{"formula": "Si2N2O", "sg": "Cmc21", "case": "Ti on Si's site, net spin 0 μB at charge 0 and 1 μB at charge -1", "xc": "HSE06", "remark": "such values missed their lab check", "relaxation energy (charge 0, from the geometry of charge -1) [eV]": 0.98, "Huang Rhys factor (charge 0, from the geometry of charge -1)": 17, "effective phonon energy (charge 0, along the 0/-1 configuration coordinate) [meV]": 47, "relaxation energy (charge -1, from the geometry of charge 0) [eV]": 0.96, "Huang Rhys factor (charge -1, from the geometry of charge 0)": 18, "effective phonon energy (charge -1, along the 0/-1 configuration coordinate) [meV]": 45}
{"formula": "reaction Cu(hfac)(cod)* → Cu(cyclo[CH2CH2CHCHCH2CHCHCH])(hfac)* + H* on Al-terminated θ-CuAl2(001) precovered with 15.9 Al per nm²", "case": "1.83 nm² cell, cod: 1,5-cyclooctadiene, hfac: hexafluoroacetylacetonate", "xc": "harmonic transition-state theory on rev-vdW-DF2", "remark": "this method missed its lab check on clean surfaces' barriers; the surface itself rearranges; may be too fast, as any rise to the separated fragments isn't counted", "log10 of the forward rate constant in s⁻¹ (200 °C)": -1.9, "log10 of the forward rate constant in s⁻¹ (300 °C)": 0.8, "log10 of the forward rate constant in s⁻¹ (400 °C)": 2.7}
{"formula": "monoclinic Ga₂O₃", "case": "complex formed by beryllium incorporated on the gallium sublattice and silicon incorporated on the gallium sublattice, charge 0, at a 4-fold site of Ga, C1 symmetry, atom: the defect's Si, with 4 O as neighbours", "xc": "r²SCAN", "on-site force constant (stiffest axis, with all other atoms held) [eV/Å²]": 44.4, "on-site force constant (middle axis, with all other atoms held) [eV/Å²]": 40.8, "on-site force constant (softest axis, with all other atoms held) [eV/Å²]": 35.3}
{"formula": "elementary step AlH(CH₃)* → AlH* + CH₃* over Al/Cu-terminated η2-CuAl(001) with lattice axes ordered b < c < a", "xc": "optB88-vdW//rev-vdW-DF2", "remark": "the same calculation in rev-vdW-DF2 missed its lab check; the barrier may be too low, as DFT didn't follow the whole path", "activation barrier from the adsorbed reactant [eV]": 0.74}
{"formula": "interstitial Cl in amorphous In-Ga oxide (In:Ga = 1:5)", "case": "at a site where it rests at charge -1 as a chloride ion, with Cl bonded to In at 2.58 Å, Ga at 2.65 Å, Fermi level at the conduction band minimum, against ½Cl2", "xc": "DD-PBE0", "remark": "a learned potential made the glass; not checked against measurements; one site in one model", "formation energy (charge -1) [eV]": -1.17}
{"formula": "amorphous phase of Ni₆₀Al₁₅C₂₅", "case": "melt-quench structure, spins initialised parallel, frozen ions", "xc": "PBEsol + Kubo-Greenwood", "remark": "this method missed its lab check on glasses; some light atoms bonded to each other; a learned potential made the glass", "residual resistivity of one spin channel alone (spin parallel to the starting moments) [μΩ cm]": 380, "residual resistivity of one spin channel alone (spin antiparallel to the starting moments) [μΩ cm]": 380}
{"formula": "α-cristobalite SiO2(101) with 4.9 single silanols per nm²", "case": "band of the symmetric C-H stretch of CH3 bonded to N (6 modes per cell) at the reacting site after the step O-H* + Mo(NMe2)4 → O-Mo(NMe2)3* + HNMe2, 1.6 nm² cell", "xc": "r2SCAN+rVV10", "remark": "the product may have lower forms", "mean length of the stretching bonds [Å]": 1.099, "Cartesian force constant between the bond's two atoms (along the bond) [eV/Å²]": 28.2}
{"formula": "Rh interstitial in a-ZrO₂", "case": "charge state +1, averaged over cells", "xc": "r²SCAN", "remark": "a learned potential made the glass; an electronic state is unsure", "Bader charge of Rh (at the transition state of migration) [e]": 0.53, "net spin moment (at the transition state of migration) [μB]": 0.0, "distance from Rh to its nearest atom (at the transition state of migration) [Å]": 1.97, "strain energy of the glass (at the transition state of migration) [eV]": 2.19}
{"formula": "the reaction Ni(iPr-amd)2* → Ni(iPr-amd)* + iPr-amd* on Ni/Si-terminated NiSi(010) (axes b < a < c)", "case": "iPr-amd: N,N'-diisopropylacetamidinate", "xc": "harmonic transition-state theory on optB88-vdW//rev-vdW-DF2", "remark": "the same calculation in rev-vdW-DF2 missed its lab check on barriers", "log10 of the backward rate constant in s⁻¹ (300 °C, per site at unit coverages)": -13.3, "log10 of the reaction probability per collision from the gas (300 °C)": 0.0}
{"formula": "mono-H-terminated Si(110), one H per top-layer Si", "case": "etch step (*Si)(*SiH)SiCl2 + Cl(g) → (*SiH)SiCl3 + *Si• (Cl• breaking the Si-Si back bond; once the site has reacted with 1 HCl), surface unit cell of 1.25 nm²", "xc": "r2SCAN+rVV10", "remark": "other bonds change too; without the halogen atom's spin-orbit coupling", "zero-point correction to the reaction energy (from the separated reactants to the product) [eV]": 0.04}
{"formula": "bare Mo(110) surface", "case": "band of the antisymmetric deformation of CH3 bonded to N (the lower in wavenumber of 2 such; 2 modes per cell) at the reacting site after the step SiMe3(NMe2) → SiMe3* + NMe2*, 1.1 nm² supercell", "xc": "rev-vdW-DF2", "remark": "such values missed their lab check in r2SCAN+rVV10; the product may have lower forms", "harmonic wavenumber (intensity-weighted mean) [cm-1]": 1339}
{"formula": "polar orthorhombic (Pca21) HfO2 with La on 6.25% of the cation sites, compensating vacancies on 1.56% of the O sites and uncompensated vacancies on 1.56% of the O sites", "case": "stress-free, one quasi-random Hf30La2O62 cell, uniform polarization reversal through the tetragonal structure", "xc": "LDA", "remark": "not checked against measurements; the tetragonal structure is distorted", "switching barrier [meV per formula unit]": 72.0, "energy of the reversed state relative to the start, with the dopants left in place [meV per formula unit]": 51.3, "spontaneous polarization (half the charge switched along c) [μC/cm²]": 46.4}
{"formula": "reaction CH* → C* + H* on Al-terminated γ-TiAl(110) precovered with 15.3 Al per nm²", "case": "1.37 nm² surface supercell", "xc": "r2SCAN+rVV10//rev-vdW-DF2", "remark": "the same calculation in rev-vdW-DF2 missed its lab check on clean surfaces' barriers; the slab's lower magnetic state isn't used", "activation barrier from the adsorbed reactant [eV]": 1.59, "reverse activation barrier from the separately adsorbed products [eV]": 1.89, "energy of the transition state less that on the clean surface, both relative to the gas [eV]": 0.79}
{"formula": "2H-WSe2", "sg": "P63/mmc", "case": "N on Se's site, 2H polytype, at the measured lattice, charge -1, C3v symmetry", "xc": "RPBE", "mean distance from N to 3 W neighbours (for the defect's N) [Å]": 2.030}
{"formula": "amorphous gallium-zinc oxide (2:1 Ga:Zn)", "case": "Ga atom (bonded to 4 O; 2.94 Å from the defect) at an O vacancy holding one H (charge -1; as H on metal; the missing O was bonded to 2 Ga and 1 Zn; nearest metals Ga at 1.4 Å, Zn at 1.8 Å, Ga at 2.2 Å, Ga at 3.1 Å and Ga at 3.2 Å)", "xc": "r²SCAN", "remark": "not checked against measurements; a learned potential made the glass; metals trap two of the electrons; without the cell's charged background, about 0.2 eV higher per unit of positive charge; with the core hole its sign may differ", "initial-state Ga 1s binding-energy shift (relative to its element's mean in the defect-free film) [eV]": 0.59, "initial-state Ga 1s binding-energy shift (relative to the same atom without the defect) [eV]": 0.22}
{"formula": "amorphous oxide with a metal composition of In:Ga:Zn = 1:1:2", "case": "O atom (neighbours In at 2.05 Å (which has 6 O), In at 2.08 Å (6 O), In at 2.15 Å (6 O), Zn at 2.49 Å (5 O)), quenched structure 5, no defects, broadening of 1 eV, energy axis shifted so the ZnO peak matches experiment", "xc": "LAK with a full core hole on r2SCAN geometries", "remark": "not checked against measurements; a learned potential made the glass", "peak cross-section of the O K-edge absorption (1st of 3 peaks) [Mb]": 0.96, "peak cross-section of the O K-edge absorption (2nd of 3 peaks) [Mb]": 0.93, "peak cross-section of the O K-edge absorption (3rd of 3 peaks) [Mb]": 0.57}